DFT results

1. Si0.5Ge0.5(100)-(2×1), with one H on each dimer atom, reaction Si-H* + GeH4 → Si-GeH3* + H2, 1.22 nm² cell: r2SCAN+rVV10 (remark: one random arrangement of the alloy; other bonds change too) d(Ge–Si) of the new bond in the product 2.37 Å
2. clean Si(001)-2×1, reaction GeH2(g) → GeH2* (addition to dangling bonds; the Ge atom bridges the two sites) at neighbouring atoms of two dimers in one row (bare Si and bare Si), 2.36 nm² cell: r2SCAN+rVV10 (remark: a state with two lone dangling bonds may have a lower, spin-polarized form) r(Ge-Si) of the shorter of the two newly formed bonds in the final state 2.46 Å, product Ge–Si distance for the longer of the two bonds formed in the reaction 2.47 Å
3. clean Si0.75Ge0.25(001)-2×1, strained to the lattice of Si (−1.0%), reaction GeH4(g) → GeH3* + H* (dissociative adsorption) at the two atoms of one dimer (bare Si and bare Si), 2.36 nm² cell: r2SCAN+rVV10 (remark: one random arrangement of the alloy) d(Ge-Si) of the new bond, product 2.37 Å, d(H-Si) of the new bond, product 1.49 Å
4. H-covered Si(001)-2×1, with one P atom just under the site, reaction Ge2H6(g) + H* → GeH3* + GeH4(g) (exchange with a surface group; the two bonds swap partners) at a surface Si atom, 2.36 nm² cell: r2SCAN+rVV10 d(Ge-Si) of the new bond, product 2.38 Å
5. Si(001)-(2×1) with spectator H adatoms and a single Sn atom in the closest equivalent top-layer site without a direct bond to the reaction site, reaction Ge2H6(g) → GeH3* + GeH3* (dissociative adsorption) at the two atoms of one dimer (bare Si and bare Si), in-plane supercell area 2.36 nm²: r2SCAN+rVV10 r(Ge-Si) of the shorter of the two newly formed bonds in the final state 2.37 Å, product Ge–Si distance for the longer of the two bonds formed in the reaction 2.37 Å